Calculated properties

amorphous SiO₂ film surface with an areal OH density of 4.1/nm², reaction OH* + OctSH → C8H17S* + H2O (OctSH = 1-octanethiol), 2.90 nm² cell, gas at 10 Pa | transition-state theory on HSE06-D3(BJ)//r2SCAN+rVV10 (remark: not checked against measurements; one patch of a glass that a learned potential made; the slab has a lower form) | Arrhenius activation energy of the gaseous product's desorption step, 250 °C: 0.46 eV | log10 k_des (k_des in s⁻¹) for the gaseous product at 250 °C: 11.0
amorphous Si3N4 with 4.3 NH2 and 4.3 NH per nm², reaction C2H2N3* + H* → triazole at a full inhibitor layer of 1,2,4-triazole (bound by triazole + NH2* → C2H2N3* + NH3; 3.4 per nm²), 1.16 nm² cell | transition-state theory on ωB97M-V//r2SCAN+rVV10 (remark: r2SCAN+rVV10 missed its lab check on layers' densities and losses; its edge-sharing tetrahedra may be unusually reactive; one patch of a glass that a learned potential made; the slab has a lower form) | Arrhenius activation energy of the gaseous product's desorption step, 250 °C: 2.01 eV | log10 k_des (k_des in s⁻¹) for the gaseous product at 250 °C: -1.4